single Al_ad on TiN(111) + 1 ML O (adlayer at the next N lattice positions); r2SCAN+rVV10 (remark: an idealized termination); shortest adatom–O bond length at the global-minimum site 1.86 Å; adatom height at the lowest-energy site, relative to the outermost atom of the clean surface 1.17 Å; atoms-in-molecules (AIM) charge at the lowest-energy site 1.81 e; magnitude of the Hirshfeld atomic spin population N↑ − N↓ of the adatom at the minimum-energy site 0.73 Bohr magnetons
an O vacancy with added 2 F near the interface of HfO2/SiO2 on Si0.75Ge0.25(001) strained to Si, 0.1 Å into the amorphous SiO2 from interface 1, the upper (001) face of Si0.75Ge0.25 against SiO2; HSE06 (remark: one site in one model; not checked against measurements); passivation energy referenced to molecular F2 (negative = exothermic, E_F at mid-gap of Si0.75Ge0.25) -7.76 eV; passivation reaction energy (negative if exothermic) from 2 HF, releasing H2 (Fermi level at mid-gap of Si0.75Ge0.25) -1.95 eV
isolated neutral C–Ba atom pair, lowest state found, E(AB) − E(A) − E(B); scalar-relativistic r2SCAN (remark: not checked against measurements); pair interaction energy at an interatomic distance of 1.6 Å 0.592 eV; pair interaction energy at an interatomic distance of 1.8 Å -1.638 eV; pair interaction energy at an interatomic distance of 2 Å -2.653 eV
Al2O3 (bulk) [R-3c], etch reaction 1/2 Al2O3(s) + 3 HCl(g) + 2 CO(g) → AlCl3(CO)2(g) + 1.5 H2O(g); r2SCAN+rVV10 (remark: the last uptake includes an O atom's return to its site); energy of the overall reaction per atom removed 0.57 eV
Zn adatom on Rh(111); RPBE//rev-vdW-DF2 (remark: the same calculation in rev-vdW-DF2 missed its lab check); ΔE_ads (negative for stable adsorption) -1.21 eV; formation energy against Zn(s) -0.48 eV
polar orthorhombic (Pca21) ZrO2 with La on 6.25% of the cation sites and Ta on 6.25% of the cation sites, (001) film at 0% biaxial strain, one quasi-random Zr28La2Ta2O64 cell, single domain, axis 1 the long one and 3 along the polarization as counted from fluorite; PBEsol (remark: not checked against measurements); piezoelectric constant e33 -1.73 C/m2; piezoelectric constant e31 -1.76 C/m2; piezoelectric constant e32 -1.70 C/m2; piezoelectric constant e15 -0.26 C/m2; piezoelectric constant e24 0.83 C/m2
an isolated pair of neutral V and Y atoms, lowest electronic state found, relative to the separate atoms; scalar-relativistic MP2 (remark: not checked against measurements); pair interaction energy at an interatomic distance of 0.8 Å 306.6 eV; pair interaction energy at an interatomic distance of 0.9 Å 183.9 eV; pair interaction energy at an interatomic distance of 1 Å 114.5 eV; pair interaction energy at an interatomic distance of 1.1 Å 70.59 eV; pair interaction energy at an interatomic distance of 1.2 Å 42.76 eV; pair interaction energy at an interatomic distance of 2 Å 0.332 eV
Ir(111) with 1.0 F/nm² on the terrace, etch step *IrF4 + *F → IrF5(g) (the Ir is an adatom, and takes F from the terrace), in-plane supercell area: 1.02 nm2; r2SCAN+rVV10 (remark: not checked against measurements; a higher saddle may lie on the way; other bonds change too); activation barrier 0.74 eV; reverse activation barrier relative to the adsorbed products 0.47 eV
Σ3 (111)[1-10] symmetric tilt grain boundary in fcc Cu, 0 K tensile test along the boundary normal without Poisson contraction, 12-site bicrystal, smallest width 2.5 Å, boundary separation 12 Å, cutoff energy 450 eV, strain referenced to the pristine bicrystal length, tensile positive; PBEsol; normal stress σ_n (ε = 0%) -1.2 GPa; normal stress σ_n (ε = 3%) 7.3 GPa; normal stress σ_n (ε = 6%) 13.6 GPa; normal stress σ_n (ε = 9%) 18.1 GPa; normal stress σ_n (ε = 12%) 21.3 GPa; normal stress σ_n (ε = 15%) 23.7 GPa
FeB-type HfSi [Pnma], r2SCAN structure, axes b < c < a; LAK; G/A (ballistic) across (001) 0.215 ×10¹⁵ S/m²; G/A (ballistic) across (100) 0.232 ×10¹⁵ S/m²; G/A (ballistic) across (010) 0.251 ×10¹⁵ S/m²; G/A (ballistic) across (110) 0.243 ×10¹⁵ S/m²; G/A (ballistic) across (101) 0.225 ×10¹⁵ S/m²; G/A (ballistic) across (011) 0.244 ×10¹⁵ S/m²
gas-phase reaction TeHBr⁻ → TeBr⁻ + H; ωB97M-V//ωB97X-D3(BJ) (remark: not checked against measurements); 0 K dissociation energy 2.04 eV
Ag_Co in CoSi(100) (Co/Si-terminated, site depth 3.0 Å); RPBE on rescaled rev-vdW-DF2 geometries (remark: the same calculation in rev-vdW-DF2 missed its lab check on pure metals); segregation energy relative to the equivalent site 4.3 Å below the surface (negative if this site is favored) -0.26 eV
the reaction CHCHCHCCH* → CHCHCH* + CHC* on Si-terminated TaSi2(10-12); optB88-vdW//rev-vdW-DF2 (remark: the same calculation in rev-vdW-DF2 missed its lab check); forward barrier E_a,fwd, referenced to the adsorbed reactant 1.33 eV
CdTe [F-43m], 30° Shockley partial, Burgers vector 1/6⟨112⟩, line along ⟨110⟩, glide plane (111), core structure: shuffle set, without the glide set's core column, dipole array with cores 21 Å apart; r2SCAN (remark: not checked against measurements); minimum relative change in atomic Voronoi volume at the Cd core, relative to bulk -3.1 %; maximum change in atomic Voronoi volume relative to bulk at the Cd core 40.4 %
underdense amorphous InGaZnO4 of density 5.24 g/cm³, O atom (bonded to 1 In, 1 Ga and 1 Zn; 2.59 Å from the defect) at an O vacancy (charge 0; the missing O was bonded to 2 Ga and 2 Zn; nearest metals Ga at 1.5 Å, Ga at 1.6 Å, Zn at 2.5 Å, Zn at 3.3 Å and Zn at 3.6 Å); LAK on r2SCAN geometries (remark: such values missed their lab check; a learned potential made the glass); ¹⁷O quadrupolar coupling constant C_Q 5.03 MHz
Si-terminated NiSi2(111) slab with one Br atom substituted for Si in its uppermost atomic plane, bromine relaxes away from the ideal site; rev-vdW-DF2 (remark: this method missed its lab check on pure metals; metastable, as the impurity lies lower away from the site); substitution energy of Br for Si (Br referenced to gas-phase HBr minus ½ H2, Si to solid Si) -0.17 eV; segregation energy relative to the equivalent site 4.6 Å below the surface (negative if this site is favored) -3.27 eV
LaIn3 [Pm-3m, no. 221], after r2SCAN structural relaxation; HSE06; average Fermi velocity 9.73 ×10⁵ m/s
amorphous indium-gallium oxide (3:1 In:Ga), O atom (bonded to 1 In and 2 Ga at 1.81 to 2.24 Å), defect-free, melt-quenched sample 2; LAK on r2SCAN geometries (remark: such values missed their lab check; a learned potential made the glass); ¹⁷O quadrupolar coupling constant C_Q 5.35 MHz
amorphous SiO2 film surface with an areal OH density of 4.1/nm², reaction O-H* + MoCl5 → O-MoCl4* + HCl at a full inhibitor layer of (3-aminopropyl)triethoxysilane (bound by APTES + H* → SiC7H18NO2* + C2H6O; 1.4 per nm²), less one molecule per cell,, 1.45 nm² periodic slab model; rev-vdW-DF2//r2SCAN+rVV10 (remark: not checked against measurements; one patch of a glass that a learned potential made; the separated products may be too high; the slab has a lower form); reaction energy from the separated reactants to the separated products -0.33 eV
aqueous cleavage of the Sn-O bond of Sn(OH)3-OSn(OH)3 (a cluster model of SnO2) by oxalic acid, 3 added explicit waters, c(etchant) = 1 mol/L, via initial addition of the new group to the metal; LC-ωPBE-D3(BJ)/SMD//B3LYP-D4 (remark: this method missed its lab check; includes the metal's uptake of water; the metal may hold too few waters; forms with a further bridge, which can be much lower, were left out); ΔG(separated reactants → reactant complex) at 25 °C -40.6 kJ mol⁻¹; first transition-state free energy with respect to infinitely separated reactants (tin–oxygen bond formation and hydrogen transfer, 25 °C) -22.6 kJ mol⁻¹; relative Gibbs energy of intermediate 1 (bond intact, new group other than H2O on the metal center, 25 °C, separated reactants = 0) -75.1 kJ mol⁻¹; Gibbs energy ΔG of transition state 2 (transfer of hydrogen) relative to the infinitely separated reactants at 25 °C -67.2 kJ mol⁻¹; ΔG of the second intermediate vs. separated reactants (bond intact, new ligand other than H2O on the metal, 25 °C) -65.4 kJ mol⁻¹; free-energy change at 25 °C on going from the isolated reactants to the third transition state (formation of the Sn-O bond) -61.4 kJ mol⁻¹
3-layer stack of H-MoTe2 in AbA BcB CaC stacking, stacking listed bottom to top, anions in uppercase; r2SCAN+rVV10 (remark: not checked against measurements); wavefunction weight on layer 2 from the bottom at the conduction band edge E_c 0.00 %; wavefunction weight on layer 3 from the bottom at the conduction band edge E_c 0.00 %
gaseous Cu(acac)(CNMe), name: (acetylacetonato)(methyl isocyanide)copper; binary-encounter-Bethe (BEB) theory on Hartree-Fock orbitals with an ωB97M-V threshold (remark: not checked against measurements; its ionization threshold is unsure; Hartree-Fock's electronic state may differ from DFT's); total electron ionization cross section at 8 eV 0.142 Å²; total electron ionization cross section at 10 eV 0.652 Å²; total electron ionization cross section at 12 eV 1.23 Å²; total electron ionization cross section at 15 eV 2.64 Å²; total electron ionization cross section at 20 eV 6.58 Å²; total electron ionization cross section at 30 eV 13.3 Å²
dissociative electron attachment to gas-phase OsO2F2 yielding F⁻ and OsO2F; B2GP-PLYP-D3(BJ)//ωB97X-D3(BJ) (remark: not checked against measurements); thermochemical threshold E_th(0 K) 0.03 eV
Pbcn ZrO2 (111) slab in vacuum (8 cation layers), indices defined for lattice constants 5.0, 5.6, 5.2 Å, nothing adsorbed; LDA on r2SCAN+rVV10 geometries (remark: not checked against measurements; the Pbcn crystal isn't quite a minimum; it may have no barrier to the lower form; only metastable); surface formation energy (mean of both faces) 1.5 J m⁻²; ΔE vs. bulk monoclinic (P21/c) 471.7 meV per cation; magnitude of the vacuum-level step across the film 0.01 eV